Computed values

When a C atom (in C12H33HfN4; bonded to 3 H and N; 2.3 Å above the adsorbate-free surface's top heavy atom; one of 2 alike) of reacted Hf(NEtMe)4 (turned into C12H33HfN4 (with H from the slab, on O)) on (0001) surface of α-quartz (SiO2) with 9.7 geminal silanol groups per nm² (areal coverage of 0.70 per square nanometer) is calculated with r²SCAN+rVV10 (remark: other products may be lower), the C-H bond length (min) is 1.09 Å, the longest C–H bond length is 1.10 Å and the bond length d(C-N) is 1.45 Å.
We ran optB88-vdW//rev-vdW-DF2 on the reaction SiCH2CHCH2* → CH2CHCH2* + Si* on Si-terminated PtSi(011) (axes b < a < c) (remark: not checked against measurements) and found that its reaction energy for separately adsorbed reactants and products is 0.23 eV.
We ran rev-vdW-DF2 on scission of surface-bound COH into surface-bound OH and a carbon adatom on Cu(111) (remark: this method missed its lab check) and found that its E_TS − E_IS, with the adsorbed reactant as initial state is 2.16 eV.
We ran r²SCAN+rVV10 on (111)-oriented polar orthorhombic Hf0.5Zr0.5O2 (space group Pca2_1) between short-circuited (0001)-oriented ruthenium electrodes (6 cation planes thick, ordered alloy, hcp Ru strained to fit the film, abrupt single-domain model, polarization counted from cubic fluorite, polarized from bottom to top, with one O vacancy just under cation plane 3 from the bottom (by its place in the cubic fluorite), on a site that is fourfold in the bulk, one per 45 Å², neutral cell) (remark: not checked against measurements) and found that its d(vacancy–nearest Zr) after relaxation is 2.24 Å, its d(vacancy–nearest O) after relaxation is 2.41 Å and its d(vacancy–nearest Hf) after relaxation is 2.10 Å.
When the etch step *Ti + *NH2 + HF(g) → *Ti-F + NH3(g) (HF turning NH2 into NH3; once the site has reacted with 2 HF) on bare TiN(100) (1.16 nm² cell) is calculated with r²SCAN+rVV10 (remark: its electronic state is in doubt; the saddle covers only a later part of the step), the Bader charge of the reacting N atom at the transition state is -1.15 e, the Bader charge of the reacting F atom at the transition state is -0.82 e and the Bader charge of the reacting H atom at the transition state is 0.39 e.
When wurtzite ZnO with Na on 16.7% of the cation sites and Al on 16.7% of the cation sites (stress-free, one quasi-random Zn32Na8Al8O48 cell) is calculated with r²SCAN+rVV10 (remark: not checked against measurements), the unit-cell parameter a is 3.255 Å and the unit-cell parameter c is 5.173 Å.
We ran HSE06 on r²SCAN geometries on the basal 90° Shockley partial in SiC (P63mc) (4H polytype, Burgers vector 1/3⟨1-100⟩, line along ⟨11-20⟩, glide plane (0001), core structure: glide set, with the double-period reconstruction, dipole array with cores 19 Å apart) (remark: not checked against measurements) and found that its total energy per unit length of dislocation line, E_core + E_el + E_SF, C/Si core average is 1.375 eV/Å.
We ran HSE06 on Cl substituting for S in 2H-MoS2 (P63/mmc, No. 194) (using elemental reference phases for the atomic chemical potentials) (remark: not checked against measurements) and found that its formation energy with the Fermi level at midgap is 1.17 eV, its ground-state defect charge for E_F − E_V = E_g/2 is 1 e, its formation energy at the VBM for charge state +1 is 0.44 eV, its formation energy at the VBM for charge state 0 is 1.27 eV and its formation energy at the VBM for charge state -1 is 2.71 eV.